C₁₂H₁₁ClN₄O₂ (space group P1̄); r²SCAN+rVV10; hole mass 9° off [111̄]: 1.2 m_0; hole effective mass at 16° from the normal to the ac plane: 9.3 m_0; hole eff. mass (26° from bc-plane normal): 42 m_0
AgLiNa₂Cl₄ (space group Imma); DFT (r2SCAN); hole effective mass along a: 2.3 m_0; hole eff. mass (b direction): 3.7 m_0; hole effective mass along c: 4.8 m_0
In₂Ca₃As₄ (space group Pnnm); r²SCAN+rVV10; hole effective mass along a: 0.13 m_0; hole eff. mass (b direction): 0.61 m_0; hole effective mass along c: 0.73 m_0
CsRb4K3F8 (space group R-3m); DFT (r2SCAN); effective hole mass parallel to the ab plane: 3.0 m_0; hole effective mass along c: 3.1 m_0
AcRb₃O₃ (space group Imma); r²SCAN+rVV10; hole effective mass along a: 1.4 m_0; hole eff. mass (b direction): 1.9 m_0; hole effective mass along c: 41 m_0
PdAc₄O₇ (space group C2/m); DFT (r2SCAN); hole eff. mass (b direction): 1.3 m_0; hole effective mass along c: 3.3 m_0
Ca3BeON2 (space group P4/mmm); DFT (r2SCAN); effective hole mass parallel to the ab plane: 0.70 m_0; hole effective mass along c: 5.4 m_0
Rb2Ag2ZrS4 (space group C222); r²SCAN+rVV10; hole effective mass along a: 0.61 m_0; hole effective mass along c: 0.67 m_0; hole eff. mass (b direction): 38 m_0
VSnLiCl₆ (space group P3̄1c); r²SCAN+U; effective hole mass parallel to the ab plane: 1.3 m_0; hole effective mass along c: 0.74 m_0
CuCaBaO₃ (space group C2/m); DFT (r2SCAN); hole eff. mass (b direction): 0.28 m_0; hole eff. mass (7° from bc-plane normal): 5.1 m_0
Cu₂Ge(PO₄)₂(OH)₂·4H₂O (space group P2₁/c); DFT (r2SCAN); hole eff. mass (b direction): 9.7 m_0
Cs₂LiLaB₂O₆ (space group Pbcm); DFT (r2SCAN); hole effective mass along a: 2.0 m_0; hole eff. mass (b direction): 4.0 m_0; hole effective mass along c: 5.4 m_0